Computed values

According to LDA + Kubo-Greenwood on PBEsol geometries, H atoms dispersed at random in the lattice interstices of tungsten disilicide (WSi₂) [I4/mmm] (defect-to-lattice-site ratio 12.2:100, frozen ions, orientationally averaged) (remark: not checked against measurements; the host has few or slow carriers, so it may be off severalfold) has a ρ0 of 12.6 micro-ohm cm and a ρ_res/c (c = defect concentration) of 1.0 μΩ cm per % of sites.
According to r2SCAN + Kubo-Greenwood on PBEsol geometries, disorder due to antisite defects in ruthenium aluminide (RuAl) [Pm3̄m] (LRO parameter 0.75, ordered = 1, random = 0, no phonons, orientation-averaged) (remark: not checked against measurements; run without spin, though such a defect may be magnetic) has a ρ0 of 168 micro-ohm cm.
At the PBEsol + Kubo-Greenwood level, C atoms dispersed at random in the lattice interstices of nickel monosilicide (NiSi) [Pnma] (6.2 per 100 host sites, initial site from a DFT search, static lattice, directionally averaged) (remark: not checked against measurements; the interstitials may not be on their most stable site; another site could change it twofold or more; a cell changed shape, which a film might not allow; not fully relaxed) shows a ρ0 of 142 micro-ohm cm and a ρ_res/c (c = defect concentration) of 23 μΩ cm per % of sites.